## HfTi5N6 in P-6m2
DFT-PBEsol results
E_form: -1.80 eV atom⁻¹